Computed values

We ran r²SCAN on HSE06 geometries on V(N)–Mg(B) in zinc-blende BN (charge +1, spin 1/2, about C3v symmetry, nucleus: B with 3 N at 1.48 to 1.49 Å, with the most spin, mean of 3 alike) (remark: in a test radical the isotropic part was over 25% off the all-electron value) and found that its isotropic ¹¹B hyperfine coupling a is 18.5 MHz and its axial ¹¹B hyperfine coupling b (A∥ = a + 2b) is 10.7 MHz.